Simulation summary

With DFT (PBEsol), we obtain for FeCrN$_{2}$ (#115) a density of states within about 0.2 eV of the Fermi level of 0.823 states/eV per atom, a mean Fermi velocity of 1.898 10⁵ m/s, a spin polarisation near the Fermi level of 0.94 % and a largest spin moment on one atom of 0.844 μB.
Calculations on Nb$_{4}$CN$_{3}$ (#65) (sheared by +2.25% between the [001] and [010] axes) with r²SCAN+rVV10 yield a density of states within about 0.2 eV of the Fermi level of 0.379 states/eV per atom.
Calculations on RuFe3Pb4 (R3) with DFT (PBE) yield a density of states within about 0.2 eV of the Fermi level of 0.605 states/eV per atom, a spin polarisation near the Fermi level of -26.44 % and a largest spin moment on one atom of 2.544 μB.
Calculations on TiCo (Pm-3m) with DFT-LDA (remark: not the ground state) yield a density of states within about 0.2 eV of the Fermi level of 1.321 states/eV per atom, a mean Fermi velocity of 3.271 10⁵ m/s and a largest spin moment on one atom of 0.000 μB.